SiMe3(NMe2) adsorbed on hydroxylated monoclinic HfO2(-111), with 2.3 terminal OH, 2.3 bridging OH and 2.3 H2O per nm², coverage 0.76 per nm², intact
functional: r2SCAN+rVV10
shortest H(adsorbate)-Hf(surface) bond length: 2.61 Å
d_min(H···N) for O-H···N hydrogen bonds donated by the surface: 1.73 Å
maximum change in Si–N bond length upon adsorption: 0.030 Å
maximum change in C–N bond length upon adsorption: 0.018 Å